Relaxed structures from a DFT study of the etch step (*Ge)2(*GeH)Ge(OH) + H2O(g) → (*Ge)(*GeH)Ge(OH)2 + *GeH (H2O breaking the Ge-Ge back bond) on Ge(100)-(2×1), with one OH and one H on each dimer, and every OH on the same side of the row

They can include metastable forms, forms that only their symmetry keeps from distorting, and reference structures, such as a clean host or a free molecule. Many lattices were held, and may come from another functional. Learned potentials proposed many of the starting structures, and made any amorphous part.

A slab (56 Ge, 26 H and 5 O atoms), relaxed in r2SCAN+rVV10 with the first 32 atoms held:
87
Lattice="11.3135 0 0 0 11.3135 0 0 0 27.5" pbc="T T F"
H 3.679 0.85 6.012
H 9.329 0.845 6
H 4.81 1.982 6.005
H 10.466 1.981 6.005
H 0.845 3.673 6
H 6.507 3.678 6.012
H 1.98 4.81 6.005
H 7.639 4.811 6.005
H 3.673 6.502 6
H 9.335 6.507 6.012
H 4.809 7.637 6.005
H 10.467 7.639 6.005
H 0.85 9.335 6.012
H 6.502 9.33 6
H 1.982 10.467 6.005
H 7.637 10.466 6.005
Ge 2.828 0 6.94
Ge 8.485 0 6.94
Ge 0 2.828 6.94
Ge 5.657 2.828 6.94
Ge 2.828 5.657 6.94
Ge 8.485 5.657 6.94
Ge 0 8.485 6.94
Ge 5.657 8.485 6.94
Ge 1.414 1.414 8.354
Ge 7.071 1.414 8.354
Ge 4.243 4.243 8.354
Ge 9.899 4.243 8.354
Ge 1.414 7.071 8.354
Ge 7.071 7.071 8.354
Ge 4.243 9.899 8.354
Ge 9.899 9.899 8.354
Ge 11.289 0.022 9.765
Ge 8.499 2.807 9.764
Ge 2.808 2.851 9.767
Ge 0.022 5.644 9.765
Ge 5.633 5.678 9.765
Ge 2.844 8.46 9.765
Ge 8.467 8.506 9.769
Ge 5.685 11.294 9.761
Ge 4.258 1.423 11.093
Ge 7.066 4.241 11.103
Ge 9.908 7.08 11.11
Ge 1.405 9.89 11.097
Ge 9.889 1.412 11.257
Ge 1.416 4.252 11.257
Ge 4.238 7.067 11.261
Ge 7.075 9.903 11.261
Ge 2.861 11.285 12.432
Ge 5.649 2.84 12.494
Ge 8.504 5.64 12.46
Ge 11.31 8.497 12.507
Ge 8.479 0.006 12.737
Ge 11.301 2.838 12.696
Ge 2.827 5.657 12.735
Ge 5.66 8.481 12.708
Ge 1.495 1.329 13.925
Ge 6.992 1.498 14.043
Ge 9.825 4.305 14.039
Ge 7.146 6.981 13.98
Ge 1.342 7.141 14.047
Ge 4.181 9.963 14.023
Ge 4.308 4.184 14.062
Ge 9.957 9.842 14.078
Ge 3.34 2.257 15.224
Ge 0.584 10.815 15.245
Ge 5.138 0.506 15.3
Ge 7.967 3.349 15.316
Ge 6.204 5.143 15.294
Ge 10.792 6.169 15.298
Ge 8.994 7.931 15.27
Ge 2.323 9 15.293
H 5.486 0.139 16.759
H 8.346 2.971 16.765
H 11.149 5.801 16.759
H 2.692 8.661 16.758
O 0.362 0.267 16.876
O 2.757 2.725 16.89
O 3.099 5.421 16.927
O 8.517 8.409 16.94
O 5.86 5.722 16.95
H 2.848 4.481 17.062
H 4.893 5.674 17.103
H 2.041 2.135 17.169
H 7.824 7.819 17.268
H 2.467 5.943 17.43
H 11.205 11.01 17.495

A slab (56 Ge, 26 H and 5 O atoms), relaxed in r2SCAN+rVV10 with the first 32 atoms held:
87
Lattice="11.3135 0 0 0 11.3135 0 0 0 27.5" pbc="T T F"
H 3.679 0.85 6.012
H 9.329 0.845 6
H 4.81 1.982 6.005
H 10.466 1.981 6.005
H 0.845 3.673 6
H 6.507 3.678 6.012
H 1.98 4.81 6.005
H 7.639 4.811 6.005
H 3.673 6.502 6
H 9.335 6.507 6.012
H 4.809 7.637 6.005
H 10.467 7.639 6.005
H 0.85 9.335 6.012
H 6.502 9.33 6
H 1.982 10.467 6.005
H 7.637 10.466 6.005
Ge 2.828 0 6.94
Ge 8.485 0 6.94
Ge 0 2.828 6.94
Ge 5.657 2.828 6.94
Ge 2.828 5.657 6.94
Ge 8.485 5.657 6.94
Ge 0 8.485 6.94
Ge 5.657 8.485 6.94
Ge 1.414 1.414 8.354
Ge 7.071 1.414 8.354
Ge 4.243 4.243 8.354
Ge 9.899 4.243 8.354
Ge 1.414 7.071 8.354
Ge 7.071 7.071 8.354
Ge 4.243 9.899 8.354
Ge 9.899 9.899 8.354
Ge 11.296 0.021 9.767
Ge 2.806 2.845 9.769
Ge 8.514 2.812 9.761
Ge 0.016 5.627 9.761
Ge 5.637 5.68 9.765
Ge 2.854 8.473 9.767
Ge 8.464 8.504 9.767
Ge 5.669 11.287 9.765
Ge 4.224 1.395 11.109
Ge 7.087 4.251 11.093
Ge 9.89 7.053 11.094
Ge 1.43 9.915 11.109
Ge 9.909 1.423 11.258
Ge 1.401 4.231 11.259
Ge 4.25 7.082 11.258
Ge 7.059 9.891 11.259
Ge 5.692 2.795 12.426
Ge 0.031 8.448 12.429
Ge 2.819 0.005 12.538
Ge 8.465 5.675 12.501
Ge 8.481 0.006 12.689
Ge 2.82 5.659 12.687
Ge 5.653 8.488 12.746
Ge 11.309 2.828 12.752
Ge 4.332 4.159 13.911
Ge 9.978 9.804 13.918
Ge 7.01 1.48 14.026
Ge 9.81 4.324 14.039
Ge 1.346 7.126 14.026
Ge 1.465 1.359 14.126
Ge 7.119 7.018 14.084
Ge 4.176 9.961 14.075
Ge 3.444 2.333 15.246
Ge 6.152 5.092 15.24
Ge 9.047 7.978 15.244
Ge 5.166 0.504 15.309
Ge 7.956 3.342 15.303
Ge 10.799 6.175 15.304
Ge 2.321 8.969 15.311
Ge 0.494 10.694 15.251
O 5.757 8.398 16.533
H 5.531 0.195 16.777
H 8.303 2.975 16.763
H 11.17 5.827 16.763
H 2.636 8.604 16.778
O 3.278 3.127 16.88
O 5.54 5.545 16.886
H 5.565 7.5 16.854
H 6.655 8.585 16.855
O 8.6 8.593 16.891
O 11.018 10.867 16.887
H 4.828 4.936 17.135
H 9.208 9.308 17.137
H 3.085 2.496 17.582
H 0.343 11.034 17.589

A slab (56 Ge, 26 H and 5 O atoms), relaxed in r2SCAN+rVV10 with the first 32 atoms held:
87
Lattice="11.3135 0 0 0 11.3135 0 0 0 27.5" pbc="T T F"
H 3.679 0.85 6.012
H 9.329 0.845 6
H 4.81 1.982 6.005
H 10.466 1.981 6.005
H 0.845 3.673 6
H 6.507 3.678 6.012
H 1.98 4.81 6.005
H 7.639 4.811 6.005
H 3.673 6.502 6
H 9.335 6.507 6.012
H 4.809 7.637 6.005
H 10.467 7.639 6.005
H 0.85 9.335 6.012
H 6.502 9.33 6
H 1.982 10.467 6.005
H 7.637 10.466 6.005
Ge 2.828 0 6.94
Ge 8.485 0 6.94
Ge 0 2.828 6.94
Ge 5.657 2.828 6.94
Ge 2.828 5.657 6.94
Ge 8.485 5.657 6.94
Ge 0 8.485 6.94
Ge 5.657 8.485 6.94
Ge 1.414 1.414 8.354
Ge 7.071 1.414 8.354
Ge 4.243 4.243 8.354
Ge 9.899 4.243 8.354
Ge 1.414 7.071 8.354
Ge 7.071 7.071 8.354
Ge 4.243 9.899 8.354
Ge 9.899 9.899 8.354
Ge 11.29 0.024 9.763
Ge 2.808 2.849 9.767
Ge 8.498 2.813 9.768
Ge 0.023 5.635 9.764
Ge 5.635 5.678 9.767
Ge 2.853 8.459 9.762
Ge 8.466 8.504 9.766
Ge 5.678 11.295 9.763
Ge 4.25 1.42 11.102
Ge 7.063 4.244 11.113
Ge 9.9 7.067 11.099
Ge 1.416 9.895 11.087
Ge 9.893 1.417 11.254
Ge 1.416 4.244 11.261
Ge 4.24 7.064 11.262
Ge 7.071 9.901 11.254
Ge 5.649 2.833 12.498
Ge 8.495 5.651 12.479
Ge 0.013 8.478 12.464
Ge 2.839 11.303 12.453
Ge 8.481 0.003 12.716
Ge 11.304 2.833 12.711
Ge 2.834 5.646 12.733
Ge 5.665 8.477 12.71
Ge 1.487 1.337 13.982
Ge 7.004 1.489 14.037
Ge 9.83 4.314 14.042
Ge 7.145 6.991 14.024
Ge 1.341 7.133 14.025
Ge 9.964 9.817 14.002
Ge 4.181 9.971 14.016
Ge 4.315 4.176 14.072
Ge 0.533 10.787 15.235
Ge 5.133 0.529 15.292
Ge 3.329 2.286 15.282
Ge 7.98 3.334 15.312
Ge 6.22 5.115 15.312
Ge 10.804 6.174 15.306
Ge 9.028 7.948 15.275
Ge 2.306 9.002 15.273
H 5.281 8.924 16.514
H 2.678 8.647 16.736
H 5.49 0.144 16.751
H 8.358 2.955 16.76
H 11.177 5.812 16.76
O 0.175 0.09 16.894
O 2.815 2.713 16.949
O 5.871 5.531 17.013
O 8.675 8.476 16.954
H 5.744 6.491 17.097
H 7.714 8.49 17.1
H 2.09 2.136 17.226
O 5.783 8.426 17.176
H 10.862 10.832 17.355
H 5.443 8.736 18.024

A slab (56 Ge, 26 H and 5 O atoms), relaxed in r2SCAN+rVV10 with the first 32 atoms held:
87
Lattice="11.3135 0 0 0 11.3135 0 0 0 27.5" pbc="T T F"
H 3.678 0.85 6.012
H 9.329 0.845 6
H 4.81 1.982 6.005
H 10.466 1.981 6.005
H 0.845 3.673 6
H 6.507 3.678 6.011
H 1.98 4.81 6.005
H 7.639 4.81 6.005
H 3.673 6.502 6
H 9.335 6.507 6.012
H 4.809 7.638 6.005
H 10.467 7.639 6.005
H 0.85 9.335 6.012
H 6.502 9.33 6
H 1.982 10.467 6.005
H 7.637 10.466 6.005
Ge 2.828 0 6.94
Ge 8.485 0 6.94
Ge 0 2.828 6.94
Ge 5.657 2.828 6.94
Ge 2.828 5.657 6.94
Ge 8.485 5.657 6.94
Ge 0 8.485 6.94
Ge 5.657 8.485 6.94
Ge 1.414 1.414 8.354
Ge 7.071 1.414 8.354
Ge 4.243 4.243 8.354
Ge 9.899 4.243 8.354
Ge 1.414 7.071 8.354
Ge 7.071 7.071 8.354
Ge 4.243 9.899 8.354
Ge 9.899 9.899 8.354
Ge 11.292 0.026 9.763
Ge 2.814 2.842 9.763
Ge 8.513 2.818 9.764
Ge 11.301 5.642 9.757
Ge 5.639 5.683 9.764
Ge 2.862 8.473 9.763
Ge 8.462 8.5 9.777
Ge 5.674 11.278 9.777
Ge 4.249 1.41 11.114
Ge 7.102 4.276 11.1
Ge 9.872 7.056 11.134
Ge 1.434 9.918 11.089
Ge 1.374 4.228 11.208
Ge 9.899 1.421 11.256
Ge 4.248 7.072 11.259
Ge 7.058 9.868 11.289
Ge 5.712 2.833 12.437
Ge 0.033 8.477 12.428
Ge 2.829 0.009 12.509
Ge 2.756 5.664 12.619
Ge 8.468 5.652 12.569
Ge 8.475 0.015 12.701
Ge 0.012 2.823 12.724
Ge 5.657 8.436 12.796
Ge 4.218 4.139 13.82
Ge 10.017 9.859 13.924
Ge 7.015 1.516 14.039
Ge 1.355 7.145 14.001
Ge 1.473 1.348 14.091
Ge 9.88 4.309 14.059
Ge 4.173 9.972 14.052
Ge 7.167 6.989 14.2
H 5.077 5.076 14.691
Ge 3.416 2.331 15.222
Ge 9.13 8.039 15.242
Ge 5.16 0.526 15.292
Ge 10.837 6.197 15.299
Ge 2.316 8.988 15.297
Ge 0.518 10.747 15.282
Ge 8.149 3.217 15.391
Ge 6.889 5.282 16.052
H 8.699 2.624 16.71
H 11.246 5.856 16.747
H 2.671 8.59 16.747
H 5.512 0.206 16.763
O 3.263 3.165 16.828
O 8.927 8.745 16.889
O 11.273 11.15 16.941
H 4.825 4.476 16.965
O 5.533 5.103 17.192
H 10.576 10.527 17.201
O 8.018 6.046 17.264
H 8.585 8.022 17.44
H 2.97 2.583 17.539
H 7.734 5.751 18.139
